Q: What does r²SCAN+rVV10 give for K2CeSc2S6 (space group C2/m)?
A: The hole mass along the a-axis is 0.77 mₑ, the hole effective mass along the b axis is 1.1 mₑ and the hole effective mass m_h* normal to the (001) plane is 34 mₑ.

Task: estimate the DFT-HSE06 result for MnCrTi3(PO4)6 (space group P1).
Answer: theoretical electronic band gap 1.66 eV

Task: estimate the DFT-r2SCAN result for EuBiW2O9 (space group Pnma).
Answer: electron mass parallel to the c-axis 20 mₑ

Q: What does DFT-r2SCAN give for YPdPtAl (space group P-6m2)?
A: The Al 3p electron count per atom (filled states) is 2.2 and the centre of gravity of the occupied Al 3p states with respect to the Fermi energy is -3.32 eV.

Q: What does DFT-r2SCAN give for HfTiCSb (space group P63mc)?
A: The Ti–C nearest-neighbor distance is 2.21 Å, the Hf–C nearest-neighbor distance is 2.27 Å and the Ti–Sb nearest-neighbor distance is 2.87 Å.

Q: What does DFT-r2SCAN give for CaAl2Si3O10 (space group Cc)?
A: The m* of holes at 2° from the c-axis is 5.0 mₑ.

Task: estimate the r²SCAN+U result for CoRh2TiO6 (space group R3).
Answer: bulk-to-shear modulus ratio 2.93, speed of sound (longitudinal) 7.07 km s⁻¹, transverse sound velocity 3.42 km s⁻¹, mean acoustic wave velocity 3.85 km s⁻¹, T_D 524 K and glass limit of κ_lat 1.6 W/m·K

Task: estimate the DFT-r2SCAN result for Sr4InSn3 (space group Pmm2).
Answer: In–Sn nearest-neighbor distance 2.96 Å, Sn–Sn nearest-neighbor distance 2.96 Å, Sr–Sn nearest-neighbor distance 3.47 Å and Sr–In nearest-neighbor distance 3.49 Å

Q: What does DFT-r2SCAN give for K3AgF7 (space group Cm)?
A: The average volume per atom is 16.8 Å³/atom.

Q: What does DFT-r2SCAN give for La2CoGa6 (space group Fm-3m)?
A: The shear modulus G is 42.8 GPa, the E-modulus is 108 GPa, the Poisson's ratio ν is 0.27, the crystal density is 7.15 g/cm³, the bulk modulus under hydrostatic loading is 77.2 GPa and the universal anisotropy index A^U is 0.59.

Task: estimate the DFT-r2SCAN result for Pb2CdUO8 (space group Cmmm).
Answer: electron mass parallel to the c-axis 0.78 mₑ, a-axis electron effective mass 3.0 mₑ and effective electron mass in the b direction 5.1 mₑ

Q: What does r²SCAN+U give for Li2CuCo2O6 (space group C2/m)?
A: The crystal density is 4.94 g/cm³.

Q: What does r²SCAN+rVV10 give for Ca2LaSe3 (space group Immm)?
A: The bare Drude plasma energy is 3.50 eV, the lowest of the three principal unscreened plasma energies is 3.25 eV, the energy of the lowest-lying plasmon is 1.43 eV, the width of the transparency window above the plasmon is 0.12 eV, the absorptance averaged over the solar spectrum in the opaque limit is 68 % and the luminous transmittance T_lum for a 10 nm thin film is 89 %.

Q: What does DFT-r2SCAN give for Ca2NiAu3Al4 (space group P-4m2)?
A: The Ni 3d electron count per atom (filled states) is 9.0, the centre of gravity of the occupied Ni 3d states with respect to the Fermi energy is -1.69 eV, the Au 5d electron count per atom (filled states) is 9.6, the centre of gravity of the occupied Au 5d states with respect to the Fermi energy is -5.64 eV, the Al 3p electron count per atom (filled states) is 2.6 and the centre of gravity of the occupied Al 3p states with respect to the Fermi energy is -3.11 eV.

Task: estimate the DFT-r2SCAN result for ScPt2ZnGa2 (space group P-3m1).
Answer: hyperbolic bandwidth 0.00 eV and mean interband ε″ (800–2500 nm) 31

Q: What does r²SCAN+rVV10 give for C12H30N4O4 (space group P-1)?
A: The average C Bader charge is 0.44 e, the average H Bader charge is 0.17 e, the average O Bader charge is -1.24 e and the average N Bader charge is -1.34 e.

Q: What does DFT-r2SCAN give for KAgMgF4 (space group I4mm)?
A: The r2SCAN gap without SOC is 3.14 eV.

Q: What does DFT-r2SCAN give for BiVS2 (space group P-1)?
A: The C44 is 8.0 GPa, the C55 is 5.9 GPa, the C66 is 27.8 GPa, the C14 is -3.6 GPa, the C15 is 4.1 GPa and the C16 is 0.0 GPa.

Task: estimate the DFT-r2SCAN result for Sr3Mn4Ge4 (space group I-43m).
Answer: K_0 52 GPa

Task: estimate the DFT-r2SCAN result for LaCu2GaGe (space group P4/nmm).
Answer: ΔH_f -0.57 eV atom⁻¹

Q: What does r²SCAN shifted to the HSE06 gap with spin–orbit coupling give for CsUTaO6 (space group Imma)?
A: The refractive index n (λ → ∞) is 2.00, the electronic contribution to the dielectric constant is 4.01, the index of refraction at 589 nm is 2.06, the long-wavelength refractive-index anisotropy is 0.023, the optical birefringence at 589 nm is 0.026 and the reciprocal dispersive power is 22.

Task: estimate the DFT-r2SCAN result for MgWB4 (space group P6/mmm).
Answer: V_zz at the Mg nucleus 0.32 ×10²¹ V/m², EFG asymmetry parameter η at the Mg site 0.00, magnitude of C_Q(Mg) 1.54 MHz, Mg NQR frequency ν_NQR (highest line) 0.463 MHz, V_zz at the W nucleus -0.47 ×10²¹ V/m² and EFG asymmetry parameter η at the W site 0.00

Task: estimate the DFT-r2SCAN result for HfTiCoRh (space group F-43m).
Answer: μ_Hf -0.07 Bohr magnetons, μ_Ti 0.11 Bohr magnetons, μ_Co 1.57 Bohr magnetons and μ_Rh 0.33 Bohr magnetons

Q: What does r²SCAN+rVV10 give for C22H12MnO8 (space group P-1)?
A: The electron density-of-states effective mass is 4.1 mₑ, the N_C (300 K) is 2.1e+20 cm⁻³, the splitting between the lowest CB and the next like-spin CB is 0.01 eV, the valence band DOS mass is 16 mₑ, the valence band effective density of states N_v at 300 K is 1.6e+21 cm⁻³ and the ΔE to next VB (same spin) is 0.32 eV.

Q: What does r²SCAN+rVV10 give for MnPt3Te8 (space group R-3m)?
A: The μ_Mn is 3.67 Bohr magnetons.

Task: estimate the r²SCAN+rVV10 result for KCePo2 (space group R-3m).
Answer: E_above_hull 0.0 meV atom⁻¹, E_coh per atom 3.94 eV atom⁻¹, crystal density 6.19 g/cm³ and SOC-corrected formation energy -1.308 eV atom⁻¹

Task: estimate the DFT-r2SCAN result for B2 VRu (space group Pm-3m).
Answer: mean local plus induced spin moment per V atom 0.79 Bohr magnetons

Q: What does DFT-r2SCAN give for CaPt2AuO6 (space group Cmmm)?
A: The Bader volume averaged over Ca sites is 11.3 Å³, the Bader volume averaged over Pt sites is 13.9 Å³, the Bader volume averaged over Au sites is 17.9 Å³ and the Bader volume averaged over O sites is 11.0 Å³.

Task: estimate the r²SCAN+rVV10 shifted to the HSE06 gap result for Na2MgZr2Se6 (space group C2/m).
Answer: theoretical energy difference ΔE (absorption onset minus band gap) 0.67 eV, threshold energy for direct absorption of 10 per micrometer 2.51 eV, α_direct at λ = 589 nm 0.00 per μm and ideal solar cell efficiency η (thickness L = 0.5 μm, direct absorption) 10.0 %

Q: What does r²SCAN+rVV10 give for CsNa2SbBr6 (space group R3)?
A: The DOS-weighted average of E − E_VBM over occupied Br 4p states is -1.56 eV.

Task: estimate the DFT-r2SCAN result for Yb2W2C3 (space group C2/m).
Answer: spontaneous magnetization 0.082 T and spin polarization at the Fermi level -75 %

Q: What does DFT-r2SCAN give for Ti2FeCo (space group Fm-3m)?
A: The Fermi-level DOS projected onto Ti 3d orbitals (per eV per Ti atom) is 0.41, the Fermi-level DOS projected onto Fe 3d orbitals (per eV per Fe atom) is 0.30 and the Fermi-level DOS projected onto Co 3d orbitals (per eV per Co atom) is 0.18.